r2SCAN molecular dynamics predicts that the recoil ejection of RuCl from the surface of (0001)-oriented ruthenium with 1.3 × 10¹⁴ chlorine atoms/cm² added to its bare surface (kick along the outward normal to the group fragment of 1 Ru and 1 Cl as a whole with ligands that it shared with its neighbours, which has 9 Ru-Ru and 2 Cl-Ru bonds to the surface and whose Ru lies 1.95 Å below the highest atom, 0.76 nm² cell at 0 K, one trajectory after a recoil of 8.844 eV) has a rise of the fragment of 1 Ru and 1 Cl (at 169.09 fs) of 3.51 Å and a rise of the fragment of 1 Ru and 1 Cl (at 245 fs) of 4.02 Å.